Computed values

bare W(110) slab, isopropoxodimethylaluminium adsorbed on a full inhibitor layer of butanethiol (bound by BuSH → C4H9S* + ½ H2; 6.1 per nm²), less one molecule per cell,, surface cell area 1.48 nm², p = 10 Pa | transition-state theory on optB88-vdW//r²SCAN+rVV10 (remark: not checked against measurements; the reference layer relaxed to a lower form; with estimated vibrations) | log10 of the fractional coverage of physisorbed or chemisorbed intact molecules in equilibrium with the gas at 250 °C, not counting reactions: -7.1
amorphous MoO3 with 4.1 OH per nm² (a model of molybdenum's native oxide), H2O adsorbed on a full inhibitor layer of acetic acid (bound by AcOH + OH* → C2H3O2* + H2O; 4.1 per nm²), 1.46 nm² cell, gas at 10 Pa | transition-state theory on ωB97M-V//r²SCAN+rVV10 (remark: r2SCAN+rVV10 missed its lab check on layers' densities and losses; one patch of a glass that a learned potential made) | log10 of the fractional coverage of physisorbed or chemisorbed intact molecules in equilibrium with the gas at 250 °C, not counting reactions: -7.3
bare TiN(100) surface, RuO4 adsorbed on a full inhibitor layer of butanoic acid (bound by nPrCOOH → C4H7O2* + ½ H2; 5.6 per nm²), less one molecule per cell,, surface cell area 1.78 nm², p = 10 Pa | transition-state theory on rev-vdW-DF2//r²SCAN+rVV10 (remark: not checked against measurements; with estimated vibrations) | log10 of the fractional coverage of physisorbed or chemisorbed intact molecules in equilibrium with the gas at 250 °C, not counting reactions: 0.0
bare Ru(0001), HfCl4 adsorbed on a full inhibitor layer of butyltrihydroxysilane (bound by Si(nBu)(OH)3 → SiC4H11O3* + ½ H2; 5.1 per nm²), 1.57 nm² cell, gas at 10 Pa | transition-state theory on optB88-vdW//r²SCAN+rVV10 (remark: not checked against measurements; with estimated vibrations) | log10 of the fractional coverage of physisorbed or chemisorbed intact molecules in equilibrium with the gas at 250 °C, not counting reactions: -8.7
amorphous Al$_2$O$_3$ (7.2 OH per nm²) after chemisorption of Ru(C$_6$H$_6$)(chd) as O-Ru(C$_6$H$_6$)(chd·H)* at O-H* sites, with no ligand released, H2 adsorbed, surface cell area 1.11 nm², p = 10 Pa | transition-state theory on rev-vdW-DF2//r²SCAN+rVV10 (remark: not checked against measurements; one patch of a glass that a learned potential made; the slab has a lower form) | log10 of the fractional coverage of physisorbed or chemisorbed intact molecules in equilibrium with the gas at 250 °C, not counting reactions: -7.7
amorphous WO3 with 4.1 OH per nm² (a model of tungsten's native oxide), HfCl4 adsorbed on a full inhibitor layer of 3-hexyne (bound by hexyne + H* → C6H11*; 2.7 per nm²), 1.46 nm² cell, gas at 10 Pa | transition-state theory on rev-vdW-DF2//r²SCAN+rVV10 (remark: not checked against measurements; one patch of a glass that a learned potential made; with estimated vibrations) | log10 of the fractional coverage of physisorbed or chemisorbed intact molecules in equilibrium with the gas at 250 °C, not counting reactions: -10.4
bare Cu(111) slab, Si2Cl6 adsorbed on a full inhibitor layer of aniline (bound by aniline → C6H6N* + ½ H2; 5.4 per nm²), surface cell area 1.48 nm², p = 10 Pa | transition-state theory on optB88-vdW//r²SCAN+rVV10 (remark: not checked against measurements; with estimated vibrations) | log10 of the fractional coverage of physisorbed or chemisorbed intact molecules in equilibrium with the gas at 400 °C, not counting reactions: -10.1
amorphous SiO2 with 4.1 OH per nm², carrying the product of O-H* + Mo(MeCp)(CO)2(NO) → O-Mo(CO)2(NO)* + MeCpH, H2 adsorbed, surface cell area 1.45 nm², p = 10 Pa | transition-state theory on rev-vdW-DF2//r²SCAN+rVV10 (remark: not checked against measurements; one patch of a glass that a learned potential made; the slab has a lower form) | log10 of the fractional coverage of physisorbed or chemisorbed intact molecules in equilibrium with the gas at 250 °C, not counting reactions: -8.3
amorphous HfO2 with 6.7 OH per nm², trimethylindium adsorbed on a full inhibitor layer of aniline (bound by aniline + OH* → C6H6N* + H2O; 4.2 per nm²), 1.19 nm² cell, gas at 10 Pa | transition-state theory on HSE06-D3(BJ)//r²SCAN+rVV10 (remark: not checked against measurements; one patch of a glass that a learned potential made; with estimated vibrations) | log10 of the fractional coverage of physisorbed or chemisorbed intact molecules in equilibrium with the gas at 250 °C, not counting reactions: -6.6
disordered RuO$_2$ layer on Ru(0001), with 3.8 OH per nm² (a model of ruthenium's native oxide), dichlorobis(cyclopentadienyl)hafnium adsorbed, surface cell area 1.57 nm², p = 10 Pa | transition-state theory on rev-vdW-DF2//r²SCAN+rVV10 (remark: not checked against measurements; includes a rearrangement of the surface; its electronic state is in doubt; one patch of a glass that a learned potential made) | log10 of the fractional coverage of physisorbed or chemisorbed intact molecules in equilibrium with the gas at 250 °C, not counting reactions: -3.4
OH-covered Cu$_2$O(100) (5.6 bridging OH per nm²), a model for native Cu oxide, H2O adsorbed on a full inhibitor layer of ethanol (bound by EtOH + OH* → C2H5O* + H2O; 5.6 per nm²), surface cell area 1.43 nm², p = 10 Pa | transition-state theory on r²SCAN+rVV10 (remark: this method missed its lab check on layers' densities and losses) | log10 of the fractional coverage of physisorbed or chemisorbed intact molecules in equilibrium with the gas at 250 °C, not counting reactions: -9.6
amorphous Ta2O5 with 4.7 OH per nm², MoCl5 adsorbed on a full inhibitor layer of trimethoxy(propyl)silane (bound by Si(nPr)(OMe)3 + H* → SiC5H13O2* + CH4O; 1.6 per nm²), less one molecule per cell,, 1.27 nm² cell, gas at 10 Pa | transition-state theory on HSE06-D3(BJ)//r²SCAN+rVV10 (remark: not checked against measurements; one patch of a glass that a learned potential made; the slab has a lower form; with estimated vibrations) | log10 of the fractional coverage of physisorbed or chemisorbed intact molecules in equilibrium with the gas at 400 °C, not counting reactions: -2.1
θ-TaN(0001), with a full layer of NH in the places of the next N, tetrakis(dimethylamido)hafnium adsorbed, 0.89 nm² cell, gas at 10 Pa | transition-state theory on optB88-vdW//r²SCAN+rVV10 (remark: not checked against measurements; a structure isn't fully relaxed; its electronic state is in doubt) | log10 of the fractional coverage of physisorbed or chemisorbed intact molecules in equilibrium with the gas at 250 °C, not counting reactions: -5.6
bare Mo(110) slab, Si(NCO)4 adsorbed on a full inhibitor layer of butanethiol (bound by BuSH → C4H9S* + ½ H2; 5.9 per nm²), surface cell area 1.54 nm², p = 10 Pa | transition-state theory on optB88-vdW//r²SCAN+rVV10 (remark: not checked against measurements; its electronic state is in doubt; with estimated vibrations) | log10 of the fractional coverage of physisorbed or chemisorbed intact molecules in equilibrium with the gas at 250 °C, not counting reactions: -8.8
β-Si3N4(0001) with 6.0 Cl and 6.0 NH per nm², bis(cyclopentadienyl)ruthenium adsorbed, 1.50 nm² cell, gas at 10 Pa | transition-state theory on ωB97M-V//r²SCAN+rVV10 (remark: not checked against measurements) | log10 of the fractional coverage of physisorbed or chemisorbed intact molecules in equilibrium with the gas at 250 °C, not counting reactions: -8.1
bare Co(0001) slab, dicarbonyl(cyclopentadienyl)(ethyl)ruthenium adsorbed, surface cell area 0.84 nm², p = 10 Pa | transition-state theory on optB88-vdW//r²SCAN+rVV10 (remark: not checked against measurements) | log10 of the fractional coverage of physisorbed or chemisorbed intact molecules in equilibrium with the gas at 250 °C, not counting reactions: 0.0